We ran HSE06 on a pair made of Al substituting for In and N substituting for O (Al_In–N_O) in bixbyite indium sesquioxide (space group Ia-3) (charge 0, spin 1/2, on the In site with 6 O at a mean 2.18 Å, about C1 symmetry, nucleus: In with 1 N at 2.16 Å and 5 O at 2.16 to 2.24 Å, 2.16 Å from the atom with the most spin) (remark: the isotropic part lacks core polarization) and found that its ¹¹⁵In isotropic hyperfine constant is -202 MHz and its axial hyperfine parameter b for indium-115 (with A∥ = a + 2b) is -1.67 MHz.
When a pair made of an In vacancy defect and interstitial H (Vac_In–H_i) in InP (indium(III) phosphide) (charge -1, spin 1/2, about Cs symmetry, nucleus: In with 4 P at 2.55 to 2.57 Å, 2.56 Å from the atom with the most spin) is calculated with PBEsol on HSE06 geometries (remark: the isotropic part lacks core polarization), the ¹¹⁵In isotropic hyperfine constant is -72.6 MHz and the axial hyperfine parameter b for indium-115 (with A∥ = a + 2b) is -1.37 MHz.
When W on In's site next to a vacancy of Zn in InGaZnO4 (space group P2/m) (Ga and Zn ordered in rows, charge 0, spin 1/2, on the In site with 6 O at a mean 2.19 Å, about C1 symmetry, nucleus: In with 6 O at 2.14 to 2.24 Å, 3.34 Å from the atom with the most spin) is calculated with DD-PBE0 on HSE06 geometries (remark: sensitive to the k-mesh; the isotropic part lacks core polarization), the ¹¹⁵In isotropic hyperfine constant is 270 MHz and the axial hyperfine parameter b for indium-115 (with A∥ = a + 2b) is 4.09 MHz.